Calculated properties

Task: estimate the DFT-r2SCAN result for the BaRh₂B₂ (101) surface (Fddd, orthorhombic).
Answer: vacuum work function 3.2 eV

Q: What does DFT-r2SCAN give for NaLiCO3 (C2/m)?
A: The effective static dielectric constant seen by a point charge is 9.5.

Q: What does rev-vdW-DF2 give for 1T-Nb₂CS₂ (P-3m1, trigonal)?
A: The ΔH_f is -1.0 eV per atom.

Q: What does DFT-r2SCAN give for Ba₃Dy₄O₉ (R32, rhombohedral)?
A: The crystallographic density D_x is 7.35 g/cm^3 and the energy relative to competing phases is 21 meV per atom.

Q: What does DFT-r2SCAN give for scheelite-type yttrium orthovanadate?
A: The ΔH_f is -3.3 eV per atom.

Task: estimate the DFT-r2SCAN result for Rb₂TiF₆ (rubidium hexafluorotitanate) (P-3m1, trigonal).
Answer: net magnetization 0.0 μB/atom

Task: estimate the BEEF-vdW result for DyGa3 (Pm-3m).
Answer: ΔH_f -0.5 eV per atom

Q: What does DFT-r2SCAN give for YPaRu₂ (Fm-3m, cubic)?
A: The ΔH_f is -0.4 eV per atom.

Task: estimate the spin-polarised PBEsol result for the strained Ru/Co₄/Ti₁/Pt₁ heterostructure (ε = −2.3%).
Answer: φ 4.59 eV and W_sep of the cap 5.69 J/m²

Q: What does DFT-r2SCAN give for MgAu₂S₂ (P4₁2₁2, tetragonal)?
A: The average volume per atom is 23 Å³ per atom.

Q: What does HSE06 with spin-orbit coupling give for HfSi2PoO8 (I-4m2)?
A: The computed bandgap is 3.9 eV.

Task: estimate the PBE0 result for Sc₃GaO₆ (R-3, rhombohedral).
Answer: average volume per atom 11 Å³ per atom